Calculations on rhombohedral Sb2Se3 (space group R-3m) with vdW-DF-cx yield a calculated gap between filled and empty levels of 0.132 eV.

Calculations on a neutral interstitial F atom in cubic spinel ZnIn₂O₄ (supercell of 28 atoms) with GGA-PBE yield a calculated gap between filled and empty levels of 0.000 eV.

With GFN1-xTB (tight binding), we obtain for a neutral P-on-B antisite (site 2 of 2) in B₃AlP₄ (space group P4̄m2, #115) (supercell of 32 atoms) a calculated gap between filled and empty levels of 0.000 eV.

Calculations on the neutral N self-interstitial in Si₄N₄SeO (space group Cm, #8) (supercell of 30 atoms) with HSE06@PBE yield a calculated gap between filled and empty levels of 2.513 eV, a net spin moment of the cell of 1 μB and a largest spin moment on one atom of 0.275 μB.

Calculations on a neutral In-site vacancy (site 6 of 6) in In₃P₂As (space group P3m1, #156) (supercell of 36 atoms) with DFT-LDA yield a calculated gap between filled and empty levels of 0.000 eV.

Calculations on a neutral Ta-on-Nb antisite in TaNbC (space group C2/m) (under +1.5% of biaxial strain in the (11-20) plane, 24-atom cell) with optB88-vdW yield a calculated gap between filled and empty levels of 0.000 eV.

With DFT-LDA, we obtain for N on the O site (site 6 of 6) in ordered W₀.₅Mo₀.₅O₃ (space group P2₁/m, #11) (8.33% N substitution) a calculated gap between filled and empty levels of 0.000 eV.

Calculations on a neutral Hg-site vacancy in wurtzite HgTe (space group P6₃mc, #186) (supercell of 36 atoms) with r2SCAN meta-GGA yield a calculated gap between filled and empty levels of 0.000 eV.

With HSEsol, we obtain for I on the S site (6-fold site) in a sheet of Sb₂S₃ (3.7% I-doped, at an in-plane biaxial strain of -0.5%) a calculated gap between filled and empty levels of 0.000 eV.

Calculations on O on the F site (4-fold site) in ordered Mg₀.₅Cd₀.₅F₂ (space group Cmmm, #65) (doped with 25% oxygen and biaxially strained by +1.5% in the (010) plane (tetragonal {110})) with mBJ yield a calculated gap between filled and empty levels of 5.942 eV.

Calculations on P on the Ge site in ordered Si₀.₅Ge₀.₅ (space group Pmna, #53) (biaxial ε_∥ = -3% on (001), 6.25% P) with GGA-PBEsol yield a calculated gap between filled and empty levels of 0.000 eV.

Calculations on a neutral Sn-on-Ti antisite in TiSn₂Se₆ (space group P3̄m1, #164) (supercell of 36 atoms) with HSEsol yield a calculated gap between filled and empty levels of 0.100 eV.

With LAK, we obtain for In substituting for Hg (site 1 of 3) in Cd3Hg3Se5Te (space group P3m1) (16.7% In) a calculated gap between filled and empty levels of 0.000 eV.

With HSE06 hybrid DFT, we obtain for In₃P₂Sb (space group P3m1, #156) a calculated gap between filled and empty levels of 0.171 eV.

With PBE0@PBE, we obtain for Se on the I site in KIF₄ (space group Fmmm, #69) (1 out of 4) a calculated gap between filled and empty levels of 3.313 eV, a net spin moment of the cell of 1 μB and a largest spin moment on one atom of 0.369 μB.

With DFT-LDA, we obtain for Cd on the Al site (next to 3 P and 1 Sb) in ordered AlP₀.₅Sb₀.₅ (space group Pmm2, #25) (1 out of 12) a calculated gap between filled and empty levels of 0.000 eV.

With r2SCAN meta-GGA, we obtain for Br on the S site in ordered HgS₀.₅Te₀.₅ (space group P4̄m2, #115) (biaxial ε_∥ = -0.5% on (001), 25% Br) a calculated gap between filled and empty levels of 0.000 eV.

With WC, we obtain for Sn on the Ga site (site 4 of 5) in Ga₅AlAsSb₅ (space group Cm, #8) (20% Sn substitution) a calculated gap between filled and empty levels of 0.000 eV.

With r2SCAN meta-GGA, we obtain for a neutral Ge-site vacancy (next to 2 Ge and 2 Sn) in Si₃Ge₂Sn (space group Imm2, #44) (supercell of 30 atoms) a calculated gap between filled and empty levels of 0.000 eV.

With SCAN, we obtain for 4H-Ge (space group P6₃/mmc, #194) a calculated gap between filled and empty levels of 0.078 eV.

With PBEsol+D3, we obtain for Sb on the Se site in SnSSe (space group P6₃mc, #186) (12.5% Sb-doped, at a (0001) biaxial strain of +1.6% (ordered structure's axes)) a calculated gap between filled and empty levels of 0.000 eV.

With HSE06 hybrid DFT, we obtain for Al₂NP (space group Cm, #8) (-2.25% biaxial strain in the (101̄0) plane, indexed on the ordered cell) a calculated gap between filled and empty levels of 0.072 eV.

Calculations on a neutral In vacancy in Cu2InGaO4 (space group Pmma) (32-atom cell) with HSE06 hybrid DFT yield a calculated gap between filled and empty levels of 0.000 eV, a net spin moment of the cell of 3 μB and a largest spin moment on one atom of 0.337 μB.

With PW91, we obtain for ordered InSb₀.₇₅As₀.₂₅ (space group P4̄3m, #215) a calculated gap between filled and empty levels of 0.000 eV.